Calculated properties

CrInSbO₆ (No. 102) (at a temperature of 600 K) was studied in r2SCAN+U, where its cubic forces at classical thermal displacements percent of harmonic equals 20, its four phonon percent of heat carrying phonons scattering equals 6 and its tunnelling percent of conductivity equals 12.
Within DFT (r2SCAN), Ga₃CuAs₂Se₂ (No. 115) (at a temperature of 600 K) is found to have a cubic forces at classical thermal displacements percent of harmonic of 26, a four phonon percent of heat carrying phonons scattering of 20 and a tunnelling percent of conductivity of 3.
Within DFT (r2SCAN), wurtz-stannite FeCu₂SiS₄ (at a temperature of 600 K) is found to have a cubic forces at classical thermal displacements percent of harmonic of 29, a four phonon percent of heat carrying phonons scattering of 20 and a tunnelling percent of conductivity of 8.
Within DFT (r2SCAN), Ta₃NaO₈ (No. 72) (at a temperature of 300 K) is found to have a cubic forces at classical thermal displacements percent of harmonic of 12, a four phonon percent of heat carrying phonons scattering of 13 and a tunnelling percent of conductivity of 24.
CdTbCsTe₃ (No. 63) (at a temperature of 300 K) was studied in r2SCAN+rVV10, where its cubic forces at classical thermal displacements percent of harmonic equals 22, its four phonon percent of heat carrying phonons scattering equals 13 and its tunnelling percent of conductivity equals 7.
CdCs₂Te₂ (No. 72) (at a temperature of 300 K) was studied in r2SCAN+rVV10, where its cubic forces at classical thermal displacements percent of harmonic equals 29, its four phonon percent of heat carrying phonons scattering equals 11 and its tunnelling percent of conductivity equals 13.
Within DFT (r2SCAN), ordered Ba₀.₅Ca₁.₅Ge (No. 26) (at a temperature of 300 K) is found to have a cubic forces at classical thermal displacements percent of harmonic of 18, a four phonon percent of heat carrying phonons scattering of 16 and a tunnelling percent of conductivity of 22.
Within r2SCAN+U, MnBaB₂O₅ (No. 14) (at a temperature of 600 K) is found to have a cubic forces at classical thermal displacements percent of harmonic of 20, a four phonon percent of heat carrying phonons scattering of 13 and a tunnelling percent of conductivity of 32.
VMnMgF₆ (No. 102) (at a temperature of 300 K) was studied in r2SCAN+U, where its cubic forces at classical thermal displacements percent of harmonic equals 21, its four phonon percent of heat carrying phonons scattering equals 10 and its tunnelling percent of conductivity equals 8.
AuCuSe₂S₂ (No. 11) (at a temperature of 600 K) was studied in DFT (r2SCAN), where its cubic forces at classical thermal displacements percent of harmonic equals 27, its four phonon percent of heat carrying phonons scattering equals 14 and its tunnelling percent of conductivity equals 7.
Within r2SCAN+rVV10, alpha-rubidium telluride (No. 62) (at a temperature of 300 K) is found to have a cubic forces at classical thermal displacements percent of harmonic of 28, a four phonon percent of heat carrying phonons scattering of 17 and a tunnelling percent of conductivity of 28.
Within DFT (r2SCAN), Fe₂MgSr₄O₆S₂ (No. 115) (at a temperature of 600 K) is found to have a cubic forces at classical thermal displacements percent of harmonic of 23, a four phonon percent of heat carrying phonons scattering of 12 and a tunnelling percent of conductivity of 20.